DFT results

CdZn6Se3Te4 [Cm], Bi substituting for Te (site 2 of 4), 1 in 12; DFT (PBEsol) (remark: doubtful: the moment doesn't fit the electron count, so bands are partly filled on this k-mesh); calculated energy gap between occupied and unoccupied states: 0.000 eV
LaPd6In [P4/mmm], neutral La-site vacancy (V_La), 32-atom cell; SCAN+rVV10; calculated energy gap between occupied and unoccupied states: 0.000 eV
ordered PbS0.75Se0.25 [P2/m], neutral Se-site vacancy (V_Se), 32-atom cell; r2SCAN meta-GGA; calculated energy gap between occupied and unoccupied states: 0.000 eV
Ga3P2As [P3m1], Sn substituting for Ga (site 2 of 6), 1 in 24; M06-SX; calculated energy gap between occupied and unoccupied states: 0.000 eV
cubic calcium metasilicate perovskite, Ca-site Ti (Ti_Ca), 1 in 8; HSE06 hybrid DFT; calculated energy gap between occupied and unoccupied states: 3.014 eV; total magnetic moment per cell: 2 μ_B; largest local spin magnetic moment μ_spin: 1.717 μ_B
β-arsenic tritelluride, Te-site Si (Si_Te) (3-fold site), 1 in 21; HSE06 hybrid DFT; calculated energy gap between occupied and unoccupied states: 0.175 eV
Mg3Cd3S4Te2 [P3m1], Te-site Sb (Sb_Te) (next to 3 Cd and 1 Mg), 1 in 8; HSE06 hybrid DFT; calculated energy gap between occupied and unoccupied states: 0.000 eV
hexagonal InGaO3 [P63/mmc], P substituting for Ga, 25% P; optPBE-vdW; calculated energy gap between occupied and unoccupied states: 0.000 eV
Chevrel-phase Mo3Se4, Mo-site Ti (Ti_Mo), 1 in 12; r2SCAN meta-GGA; calculated energy gap between occupied and unoccupied states: 0.000 eV
Ga4Al4P5As3 [Pmm2], neutral P on the Ga site (P_Ga) (site 2 of 4), 32-atom cell; DFT (PBEsol); calculated energy gap between occupied and unoccupied states: 0.000 eV
CuSbTe [Pnma]; BEEF-vdW; calculated energy gap between occupied and unoccupied states: 0.000 eV
LaAs5 [P21/m]; HSE06 hybrid DFT; calculated energy gap between occupied and unoccupied states: 0.188 eV
Mo3Pt2N [P4132], Mo-site W (W_Mo), 1 in 12; r2SCAN meta-GGA; calculated energy gap between occupied and unoccupied states: 0.000 eV
thortveitite-type scandium disilicate, Si-site vanadium, 1 in 8; DFT-LDA; calculated energy gap between occupied and unoccupied states: 0.000 eV
In7NP6 [Cm], P-site Si (Si_P) (site 3 of 3), 1 in 12; DFT (PBEsol); calculated energy gap between occupied and unoccupied states: 0.000 eV
Ge2Si [Cm], Ge-site In (In_Ge) (next to 2 Ge and 2 Si), 1 in 24; r2SCAN meta-GGA; calculated energy gap between occupied and unoccupied states: 0.000 eV
SbSe2, neutral Sb vacancy in a sheet, 48-atom cell; MS0; calculated energy gap between occupied and unoccupied states: 0.000 eV
ordered GaAs0.75Sb0.25 [Cm]; HSE12s+SOC; calculated energy gap between occupied and unoccupied states: 0.168 eV
In2Ga2S3Se3 [R3], Ga-site Zn (Zn_Ga) (site 2 of 2), 25% Zn; N12; calculated energy gap between occupied and unoccupied states: 0.000 eV
Hg3ZnS2Se2 [Pmm2], As substituting for Se, 1 in 8; DFT-LDA; calculated energy gap between occupied and unoccupied states: 0.000 eV
manganese selenate (MnSeO4) [Pnma], O-site N (N_O) (2-fold site), 6.25% N; DFT (PBEsol) (remark: not the ground state); calculated energy gap between occupied and unoccupied states: 0.120 eV
tetradymite-type Bi2Te2Se, Te-site Si (Si_Te), 1 in 14; HSE06+D3(BJ) (remark: doubtful: the k-points may have missed a band edge, or a crossing of bands); calculated energy gap between occupied and unoccupied states: 0.553 eV
In5Ga2P6As [R3m]; DFT (PBEsol); calculated energy gap between occupied and unoccupied states: 0.136 eV
zirconium triselenide (ZrSe3) [P21/m], Zr-site Mo (Mo_Zr), 1 in 12; HSE06 hybrid DFT; calculated energy gap between occupied and unoccupied states: 0.000 eV; largest local spin magnetic moment μ_spin: 0.996 μ_B
FeSO4 [Pnma], Ga substituting for Fe, 1 in 8; HSE06 hybrid DFT; calculated energy gap between occupied and unoccupied states: 0.053 eV; total magnetic moment per cell: 27 μ_B; largest local spin magnetic moment μ_spin: 3.597 μ_B
In3Ga5P7As [Cm], neutral P on the Ga site (P_Ga) (site 2 of 5), 32-atom cell; HSE06 hybrid DFT; calculated energy gap between occupied and unoccupied states: 0.000 eV
MgV2O5 [Cmcm], vanadium-site Cu (Cu_V), 1 in 12; HSE06 hybrid DFT; calculated energy gap between occupied and unoccupied states: 1.151 eV; total magnetic moment per cell: 10 μ_B; largest local spin magnetic moment μ_spin: 1.029 μ_B
SnSi6 [Cm], neutral Sn-site vacancy (V_Sn) (site 1 of 2), 42-atom cell; HISS (remark: doubtful: the moment doesn't fit the electron count, so bands are partly filled on this k-mesh); calculated energy gap between occupied and unoccupied states: 0.000 eV; total magnetic moment per cell: 1 μ_B; largest local spin magnetic moment μ_spin: 0.249 μ_B
InGa4Te7 [Pmn21], Ga-site Cd (Cd_Ga) (site 2 of 2), 1 in 8; HISS; calculated energy gap between occupied and unoccupied states: 0.604 eV; total magnetic moment per cell: 1 μ_B; largest local spin magnetic moment μ_spin: 0.259 μ_B
CdCoC2O6 [R-3]; LC-ωPBE; calculated energy gap between occupied and unoccupied states: 10.02 eV; largest local spin magnetic moment μ_spin: 2.708 μ_B
Si7CGe6 [R3], neutral O interstitial, 28-atom cell; PBEsol+D3; calculated energy gap between occupied and unoccupied states: 0.560 eV
SnGe9Si2 [P-4m2], neutral F interstitial, 48-atom cell; r2SCAN meta-GGA; calculated energy gap between occupied and unoccupied states: 0.000 eV